Calculated properties

Formula & Space group & System & Theory & Result \\
\hline
Sr2OPo & P4/nmm, tetragonal & - & HSE06 hybrid DFT & CBM effective mass 0.33 m0 \\
Sr2MgPd4Si3 & P-4m2, tetragonal & neutral antisite Mg on the Si sublattice (5-fold site), supercell of 40 atoms & MS0 & N(E) within ~0.4 eV of EF 0.473 states/eV per atom \\